First-principles data

Hg$_{2}$MgS$_{2}$Se [P3m1, no. 156], (11$\bar{2}$0) face, 4.2 Å film by PET-OMAD-S (machine-learned potential) → surface energy 0.21 J/m²
AgCo [R$\bar{3}$m, no. 166], (11$\bar{2}$0) face, 5.4 Å film by revPBE (remark: doubtful: it includes the strain energy of another functional's geometry) → surface energy 1.21 J/m²